formula, symmetry, case, theory, remark, result
zinc(II) oxide (ZnO), -, "vacancy–Li complex (v_O–Li_Zn), charge 0, spin 1/2, about Cs symmetry, nucleus: O with 4 Zn at 1.95 to 1.99 Å, 1.95 Å from the atom with the most spin, mean of 2 alike", PBEsol on HSE06 geometries, this charge is never the stable one, isotropic ¹⁷O hyperfine constant A_iso -18.3 MHz; anisotropic ¹⁷O hyperfine coupling constant b (A∥ = a + 2b) -3.31 MHz; electric quadrupole interaction constant eQV_zz/h of O-17 -0.93 MHz; N↑ − N↓ in the atom's Voronoi cell 0.024 electrons
gaseous ZrF2(NMe2), -, name: (dimethylamido)difluorozirconium, binary-encounter-Bethe (BEB) theory on G0W0 levels//ωB97X-D3(BJ), not checked against measurements, total electron impact ionisation cross-section at 50 eV 14.0 Å²; total electron impact ionisation cross-section at 70 eV 15.2 Å²; total electron impact ionisation cross-section at 100 eV 15.2 Å²; total electron impact ionisation cross-section at 200 eV 12.6 Å²; total electron impact ionisation cross-section at 500 eV 7.66 Å²; total electron impact ionisation cross-section at 1000 eV 4.72 Å²
3C-SiC (F-43m) with Be on 3.12% of the C sites (1.5×10²¹ cm⁻³), -, "periodic array of neutral dopants, at the undoped r2SCAN lattice, site symmetry -42m, no spin-orbit coupling", LAK on r2SCAN geometries, "not checked against measurements; another form is close in energy, and other methods may prefer it", shift upon doping of the lowest component of the split minority-spin CBM 0.064 eV; spectral weight of the lowest level of the split conduction band edge (minority spin) 33 %; shift due to doping of the second-lowest minority-spin level arising from the splitting of the conduction band minimum (CBM) 0.135 eV; minority-spin spectral weight of the second-lowest level of the split conduction band edge 64 %
metathesis reaction InCl3 + Ga(CH3)3 → In(CH3)Cl2 + Ga(CH3)2Cl in the gas phase, -, -, ωB97X-D3(BJ), -, internuclear separation of the reacting In–Cl bond in the first reactant 2.28 Å; first-reactant Mayer bond order for the In–Cl bond that undergoes reaction 1.06; In Hirshfeld charge (first reactant) 0.67 e; length of the gallium–carbon bond that reacts in the second reactant 1.97 Å; MBO(Ga–C) for the reacting bond in the second reactant 1.03; gallium partial charge in reactant 2 (Hirshfeld scheme) 0.52 e
Mn diffusion along the Σ7 (111) twist grain boundary in fcc Cu, -, -, RPBE, the same calculation in r2SCAN missed its lab check, E(substitutional Mn) − E(most stable Mn state there) 0.00 eV; energy of the Mn_Cu–V_Cu pair relative to the most stable Mn state there 0.21 eV
B-N bond hydrolysis (aq) of the BN cluster model B(NH2)2-NHB(NH2)2, -, "associative pathway in pure water, 3 extra explicit H2O", ωB97M-V/SMD//B3LYP-D4, "this method missed its lab check; in ωB97M-V/SMD it lies below a neighboring minimum, so is no barrier from that side", "relative free energy of the second transition structure (H transfer) at 25 °C, with the sum of the isolated reactants set to zero 46.6 kJ/mol; ΔG(TS3, H transfer) vs. separated reactants at 25 °C 46.4 kJ/mol"
ZrSiO4, I41/amd, "La on Zr's site next to a vacancy of O, charge -1, atom: O with 1 Si at 1.61 Å, 1 Zr at 2.17 Å and 1 La at 2.36 Å, 2.4 Å from the defect", PBEsol ΔSCF on r2SCAN geometries, such values missed their lab check, O 1s binding energy shift with respect to the pristine bulk -0.63 eV
monoclinic indium gallium zinc oxide (InGaZnO4), P2/m, "vacancy–Sn complex (v_Zn–Sn_Ga), ordered cation arrangement, net magnetization 1 μB (q = +2), 0 μB (q = +1)", HISS, one charge is never the lowest (negative U); such values missed their lab check, "Eem for electron capture at q = +2 (vertical, if radiative) 0.75 eV; vertical photoionization energy for electron emission from charge state +1 4.04 eV; vertical photoionization energy for hole emission from charge state +2 3.29 eV"
"Si2Cl6* → 2 SiCl3* on Cl-precovered, Si-terminated NiSi2(111) (7.8 Cl nm⁻²)", -, A = 1.15 nm², optB88-vdW//rev-vdW-DF2, "the same calculation in rev-vdW-DF2 missed its lab check on clean surfaces' barriers; only an estimate, as no saddle converged", "intrinsic activation energy of the surface step, from the adsorbed reactant 2.99 eV; transition-state level on the energy profile, with the gas-phase reactant as zero 2.45 eV"
bare Ge(100) p(2×2) surface with tilted dimers, -, "surface Ge atom (bonded to 3 Ge, and to C of the adsorbate; 0.4 Å below the adsorbate-free surface's top heavy atom) beside the adsorbed product of the step InMe3 → InMe2* + Me*, adsorbed at a surface density of 0.78 × 10¹⁴ per cm²", HSE06 ΔSCF on r2SCAN+rVV10 geometries, "its lab check passed, but had no case like this; a 3p hole stands in for the 3d one; the product may have lower forms", "EB(Ge 3d5/2) (adsorbate-free surface E_vac = 0, calibrated to one experimental line) 33.91 eV; XPS chemical shift of Ge 3d5/2 from the substrate component 0.08 eV"
the reaction Si3H8* → SiH3SiH2* + SiH3* on Si-terminated CoSi2(111) precovered with 6.3 CH2CHCH2 per nm², -, 1.12 nm² cell, optB88-vdW//rev-vdW-DF2, "not checked against measurements; the surface itself rearranges; the layer rearranges into a higher form than its reference, and a lower one may exist; the search may have missed a lower arrangement of the layer", reaction energy for separately adsorbed reactants and products 1.24 eV
polar orthorhombic (Pca21) ZrO2 with Gd on 12.5% of the cation sites and compensating vacancies on 3.12% of the O sites, -, "clamped to the polar phase's (001) plane at -2% biaxial strain, in its own lowest orientation, one quasi-random Zr28Gd4O62 cell", PBEsol, not checked against measurements, total energy minus that of the monoclinic film 2.9 meV per formula unit
"aqueous cleavage of the Si-H bond of Si-H at a corner of a ten-atom cage cut from silicon and capped with H, as on a (111) face (a cluster model of silicon) by F⁻ with NH4⁺", -, "associative mechanism, 3 additional explicit waters, preformed etchant complex at 1 mol/L", r2SCAN-D4/SMD//B3LYP-D4, this method missed its lab check, Gibbs free energy of the reactant complex relative to the separated reactants at 25 °C 30.2 kJ/mol; Gibbs free energy of the intermediate (adduct) relative to the separated reactants at 25 °C 60.5 kJ/mol; Gibbs free energy of TS2 (Si–H bond cleavage with H transfer) relative to the separated reactants at 25 °C 119.3 kJ/mol; Gibbs free energy change from the separated reactants to the product complex at 25 °C -1.7 kJ/mol
monoclinic zirconium oxide, P2_1/c, "Sc–C complex (Sc_Zr–C_O), charge 0, spin 1/2, on the O site with 3 Zr at a mean 2.09 Å, about C1 symmetry, nucleus: O with 3 Zr at 2.01 to 2.11 Å, 2.82 Å from the atom with the most spin", r2SCAN on HSE06 geometries, this charge is never the stable one; in a test radical the isotropic part was over 25% off the all-electron value, isotropic ¹⁷O hyperfine constant A_iso -6.66 MHz; anisotropic ¹⁷O hyperfine coupling constant b (A∥ = a + 2b) -2.32 MHz
amorphous In-Ga-Zn oxide (In:Ga:Zn = 1:1:4), -, "Zn atom (bonded to 4 O at 1.88 to 1.99 Å), defect-free, quenched sample 6", r²SCAN, such values missed their lab check; a learned potential made the glass, electric quadrupole interaction constant C_Q(⁶⁷Zn) -16.6 MHz; EFG asymmetry parameter η 0.13
tetragonal TiAlN2, I4_1/amd, "interstitial B, p(B2H6) = p(H2) = 1 bar, assuming no compound formation", PBEsol on rescaled r2SCAN geometries, not checked against measurements, log10 of the equilibrium concentration of dissolved B in atoms per host atom at 100 °C -63.1; log10 of the equilibrium concentration of dissolved B in atoms per host atom at 400 °C -32.7; log10 of the equilibrium concentration of dissolved B in atoms per host atom at 800 °C -18.5
formation of Zn(CH3CH)(C2H5) and OH from Zn(C2H5)2 and a free O atom via gas-phase abstraction, -, -, transition-state theory with Eckart tunneling on CCSD(T)//ωB97X-D3(BJ), "this method's rates of abstraction were about tenfold off measurements; in ωB97M-V at 300 °C it's limited by collisions, so only an upper bound; overstated, as the saddle lies below the reactants; the pair may be trapped as a complex; its basis overbinds saddles with such heavy atoms, so the barrier is probably too low", log10 of the bimolecular rate constant in cm³/(molecule·s) at 100 °C (high-pressure limit) -9.2; log10 of the bimolecular rate constant in cm³/(molecule·s) at 200 °C (high-pressure limit) -9.2; log10 of the bimolecular rate constant in cm³/(molecule·s) at 300 °C (high-pressure limit) -9.1; log10 of the bimolecular rate constant in cm³/(molecule·s) at 400 °C (high-pressure limit) -9.1
"hydroxylated hexagonal La2O3(0001), with 10.0 OH per nm²", -, "band of the bend of OH bonded to three La (the higher in wavenumber of 2 such; 6 modes per cell) at the reacting site after the step O-H* + MoO2Cl2 → O-MoO2Cl* + HCl, 1.2 nm² cell", r2SCAN+rVV10, such values missed their lab check in r2SCAN+rVV10; one of several forms of this termination; the product may have lower forms, "lower end of the band's harmonic frequency range 552 cm^-1; highest harmonic frequency in the band 647 cm^-1; harmonic frequency (E ⊥ surface) 612 cm^-1; infrared absorption wavenumber (harmonic approx., in-plane field) 585 cm^-1"
gallium(III) arsenide (GaAs), -, "As-site Se, minimum-energy configuration at every charge state", r²SCAN, -, "triply degenerate eigenvalue of the elastic dipole tensor (q = +1, EF = Ev, > 0 for dilatation of the crystal) 2.0 eV"
corundum (aluminium oxide), -, "Cu–C complex (Cu_i–C_O), minimum-energy configuration at every charge state", HSE06, the spin is unsure; not checked against measurements, ε(1+/0) − Ev 3.59 eV; pressure coefficient of ε(+1/0) − EV 5 meV/GPa; d[EC − ε(+1/0)]/dP 46 meV/GPa
bilayer of MoSSe (Se-Mo-S from the bottom) on MoSSe (S-Mo-Se from the bottom) with its upper layer shifted 5/12 of the cell's long diagonal from AbA AbA stacking, -, "under a vertical pressure of 1 GPa, sites lettered from the bottom, anions in capitals, AbA BcB is at 1/3", r2SCAN+rVV10, not checked against measurements, generalised stacking-fault enthalpy measured from the AbA BcB registry 10.61 meV per unit cell; vertical distance between the nearest atomic planes of adjacent layers 3.236 Å; electrostatic potential offset between vacuum plateaus (top minus bottom) -30.8 mV
SiO2(101) surface in the α-cristobalite phase with a silanol number of 4.9 OH/nm² (single silanols), -, "etch step (*O)2SiCl2 + HCl(g) + H2O(g) → (*O)SiCl3 + *OH + H2O(g) (HCl breaking the Si-O back bond, with H2O as the proton's relay; once the site has reacted with 1 HCl), in-plane cell area of 1.63 nm²", r2SCAN+rVV10, -, length of the newly formed Si–Cl bond in the product 2.01 Å; length of the newly formed O–H bond in the product 0.96 Å
magnesia (MgO), -, "Na–B complex (Na_Mg–B_Mg), minimum-energy configuration at every charge state", r²SCAN, the supercell may bias an open shell's anisotropy; not checked against measurements, "lowest principal value of the elastic dipole tensor for q = -1, EF = E_VBM (positive = expansive) 2.7 eV; P2 (principal elastic dipole components ordered P1 ≤ P2 ≤ P3, positive = expansive), q = -1, EF = E_VBM 4.8 eV; highest principal component of the elastic dipole tensor, P_max (charge state -1, Fermi level at the valence band maximum, positive for expansion of the host) 13.4 eV"
bare W(110) slab, -, "N atom (bonded to H, C and N, and to W of the surface) of intact adsorbed benzotriazole, adsorbed at a surface density of 0.88 × 10¹⁴ per cm²", PBEsol ΔSCF on r2SCAN+rVV10 geometries, not checked against measurements, "core-level N 1s binding-energy shift (relative to N bonded to H, C and N in gaseous benzotriazole, after adding the adsorbate-free surface's work function) -1.40 eV"